Calculations on AtBr5K2 (P-1) with r2SCAN+rVV10 yield a ΔE_f of -1.0 eV/atom.
With r2SCAN meta-GGA, we obtain for FeIr2 (Cm) a ΔE_f of -0.1 eV/atom.
With r2SCAN+U+rVV10, we obtain for Cl6CsKMn2 (C2/c) a ΔE_f of -1.9 eV/atom.
Calculations on CaPd2Sn2 (P4/nmm) with r2SCAN meta-GGA yield a ΔE_f of -0.7 eV/atom.
Calculations on NaSc5Te8 (C2/m) with r2SCAN+rVV10 yield a ΔE_f of -1.4 eV/atom.
Calculations on Cl6CuNa2Sn (R3) with r2SCAN meta-GGA yield a ΔE_f of -1.4 eV/atom.
With r2SCAN meta-GGA, we obtain for BiNb6Sn (Pm-3) a ΔE_f of -0.1 eV/atom.
With r2SCAN meta-GGA, we obtain for Co3Se2Te2 (C2/m) a ΔE_f of -0.2 eV/atom.
With r2SCAN meta-GGA, we obtain for HfZr2 (Cmcm) a ΔE_f of 0.0 eV/atom.
Calculations on Br8Cu2In (C2/m) with r2SCAN+rVV10 yield a ΔE_f of -0.5 eV/atom.
Calculations on CrF6FeNa (P321) with r2SCAN+U yield a ΔE_f of -2.9 eV/atom.
Calculations on Br6MnTc (P-31m) with r2SCAN+U+rVV10 yield a ΔE_f of -0.8 eV/atom.
With r2SCAN+U, we obtain for CuMo3Na4O12 (P-1) a ΔE_f of -2.0 eV/atom.
With r2SCAN meta-GGA, we obtain for As2Sc3 (Pnma) a ΔE_f of -1.3 eV/atom.
Calculations on CaIn8 (I4/mmm) with r2SCAN meta-GGA yield a ΔE_f of -0.2 eV/atom.
Calculations on CaF6Zn2 (C2/m) with r2SCAN meta-GGA yield a ΔE_f of -3.1 eV/atom.
With r2SCAN+rVV10, we obtain for AlRbSe4Th (P21/m) a ΔE_f of -1.6 eV/atom.
With r2SCAN meta-GGA, we obtain for Pt9Y2Zr (P4/mmm) a ΔE_f of -1.1 eV/atom.
With r2SCAN meta-GGA, we obtain for O24P6Sn4Sr (R-3) a ΔE_f of -2.3 eV/atom.
With r2SCAN meta-GGA, we obtain for Au3Ba2Sn4Zn (P-4m2) a ΔE_f of -0.6 eV/atom.
Calculations on M′-neodymium tantalate with r2SCAN meta-GGA yield a ΔE_f of -3.5 eV/atom.
With r2SCAN meta-GGA, we obtain for TbB4 (P4/mbm) a ΔE_f of -0.7 eV/atom.
With r2SCAN meta-GGA, we obtain for Co6NiRh (P-6m2) a ΔE_f of 0.0 eV/atom.
Calculations on Cl8K3Na3Sc (R-3m) with r2SCAN+rVV10 yield a ΔE_f of -2.2 eV/atom.